## reaction MoO2I2(g) + 3/2 Si2H6(g) → Mo(s) + SiI2(g) + 2 SiO(g) + 9/2 H2(g)
ωB97M(2) with measured sublimation enthalpies results
remark: the same calculation in ωB97M-V missed its lab check
298 K reaction enthalpy: 2.30 eV

## reaction Rh(cod)Cp(g) + 29 N2O(g) → Rh(s) + 13 CO2(g) + 11/2 H2(g) + 29 N2(g) + 3 H2O(g), cod: 1,5-cyclooctadiene
ωB97M-V with measured sublimation enthalpies results
remark: this method missed its lab check
298 K reaction enthalpy: -88.51 eV

## the reaction Ru(MeCp)2(g) + 24 O3(g) → Ru(s) + 12 CO2(g) + 7 H2(g) + 24 O2(g)
CCSD(T) with measured sublimation enthalpies results
298 K reaction enthalpy: -86.25 eV

## the reaction IrF6(g) + (CH3)3CNH2(g) → Ir(s) + CH3CCH(g) + HCN(g) + 6 HF(g)
ωB97M-V with measured sublimation enthalpies results
remark: this method missed its lab check
298 K reaction enthalpy: -2.66 eV